Within DFT-PBE, rhombohedral HfPbH6 [No. 166] (in the unit cell of BaHfH6) is found to have a DOS within ~0.2 eV of E_F of 0.266 states/eV per atom.
Within DFT-PBE, TiMoCo2 [Fm-3m] is found to have a DOS within ~0.2 eV of E_F of 0.739 states/eV per atom, an average Fermi velocity of 3.137 10⁵ m/s, a spin polarization around the Fermi energy of 43.08 %, a Voigt–Reuss–Hill shear modulus of 69.18 GPa, an aggregate Young's modulus Y (VRH) of 185.8 GPa and an elastic stiffness coefficient c11 of 258.2 GPa.
Within DFT-PBEsol, TiNbO4 [Cmmm] (-1% biaxial strain in the (100) plane) is found to have a DOS within ~0.2 eV of E_F of 0.541 states/eV per atom, a strain-induced change in total energy of 4.183 meV/atom and a ⟨σ_∥⟩ (tension positive) of -6.135 GPa.
orthorhombic CrTi2Si6 [No. 21] was studied in DFT-r2SCAN, where its DOS within ~0.2 eV of E_F equals 0.328 states/eV per atom.
hexagonal Nb4TaN5 [No. 187] ((0001)-plane biaxial strain: +1%) was studied in PW91, where its DOS within ~0.2 eV of E_F equals 0.112 states/eV per atom.
C54 titanium disilicide [No. 70] ((001)-plane biaxial strain: +1%) was studied in WC, where its DOS within ~0.2 eV of E_F equals 0.372 states/eV per atom.
Within rev-vdW-DF2, trigonal TaSi4C3Ge2 [No. 156] is found to have a DOS within ~0.2 eV of E_F of 0.374 states/eV per atom.
Within DFT-PBEsol, B2 NiAl [Pm-3m] (+1% uniaxial strain along [111]) is found to have a DOS within ~0.2 eV of E_F of 0.408 states/eV per atom, an average Fermi velocity of 7.443 10⁵ m/s, a strain-induced change in total energy of 1.043 meV/atom and an axial stress under uniaxial loading (tensile positive) of 2.945 GPa.
Within DFT-r2SCAN, tetragonal Ru6NbTa [No. 123] is found to have a DOS within ~0.2 eV of E_F of 1.099 states/eV per atom.
Within DFT-PBEsol, hexagonal Co6MoTa [No. 187] ((0001) plane strained biaxially by -2.25%, remaining dimensions unchanged) is found to have a DOS within ~0.2 eV of E_F of 0.920 states/eV per atom, a strain-induced change in total energy of 26.14 meV/atom and a ⟨σ_∥⟩ (tension positive) of -17.52 GPa.
orthorhombic TaScGe4 [No. 22] (ε_[100] = +1.6%, uniaxial) was studied in DFT-r2SCAN, where its DOS within ~0.2 eV of E_F equals 0.324 states/eV per atom.
Within DFT-PBEsol, hexagonal Ni4FeNd [No. 187] (ε_[0001] = -2.4%, uniaxial) is found to have a DOS within ~0.2 eV of E_F of 2.302 states/eV per atom, a spin polarization around the Fermi energy of 33.78 %, a maximum atom-resolved spin moment of 2.843 μ_B, a strain-induced change in total energy of -13.11 meV/atom and an axial stress under uniaxial loading (tensile positive) of -5.691 GPa.
Ge2BiGaTe5 [P3m1] (+3% uniaxial strain along [1-100], other dimensions held) was studied in rev-vdW-DF2 (remark: doubtful: the cells may differ in a second way, such as a distortion that only some of them made, so their differences needn't come from the stated change), where its DOS within ~0.2 eV of E_F equals 0.392 states/eV per atom and its strain-induced change in total energy equals 3.670 meV/atom.
rhombohedral Hf5CN4 [No. 166] ((0001)-plane biaxial strain: -1.6%) was studied in DFT-PBE, where its DOS within ~0.2 eV of E_F equals 0.273 states/eV per atom, its strain-induced change in total energy equals 9.607 meV/atom and its ⟨σ_∥⟩ (tension positive) equals -8.077 GPa.
monoclinic NiPd2PtSi4 [No. 6] was studied in BLYP, where its DOS within ~0.2 eV of E_F equals 0.262 states/eV per atom.
Within SCAN, monoclinic PtIrPd2Ge4 [No. 6] is found to have a DOS within ~0.2 eV of E_F of 0.279 states/eV per atom.
MnCrTi2 [Fm-3m] was studied in DFT (LDA), where its DOS within ~0.2 eV of E_F equals 1.591 states/eV per atom, its average Fermi velocity equals 3.398 10⁵ m/s, its Voigt–Reuss–Hill shear modulus equals 36.71 GPa, its aggregate Young's modulus Y (VRH) equals 103.7 GPa, its elastic stiffness coefficient c11 equals 297.6 GPa and its elastic stiffness coefficient c12 equals 148.0 GPa.
HfTa4C5 [Immm] (+0.5% uniaxial strain along [001]) was studied in DFT-PBEsol, where its DOS within ~0.2 eV of E_F equals 0.269 states/eV per atom.
Within DFT (LDA), tetragonal ZrFe2SrO6 [No. 123] (at a pressure of 9 GPa) is found to have a DOS within ~0.2 eV of E_F of 0.564 states/eV per atom, a spin polarization around the Fermi energy of -63.97 % and a maximum atom-resolved spin moment of 1.196 μ_B.
orthorhombic GeSiCSn [No. 25] was studied in DFT-PBEsol, where its DOS within ~0.2 eV of E_F equals 0.292 states/eV per atom.
rhombohedral Al2B3N4P [No. 160] was studied in r2SCAN+rVV10, where its DOS within ~0.2 eV of E_F equals 0.056 states/eV per atom.
Ga2B2N3P [Pmm2] was studied in vdW-DF-cx, where its DOS within ~0.2 eV of E_F equals 0.184 states/eV per atom.
Within DFT-r2SCAN, MgSn [R-3m] is found to have a DOS within ~0.2 eV of E_F of 0.269 states/eV per atom and an average Fermi velocity of 13.70 10⁵ m/s.
hexagonal SiGe [No. 194] was studied in GFN1-xTB (tight binding), where its DOS within ~0.2 eV of E_F equals 0.461 states/eV per atom, its average Fermi velocity equals 6.457 10⁵ m/s, its Voigt–Reuss–Hill shear modulus equals 35.15 GPa, its aggregate Young's modulus Y (VRH) equals 94.84 GPa, its energy per atom referenced to the Imm2 structure equals 380.3 meV/atom and its ν_H equals 0.349.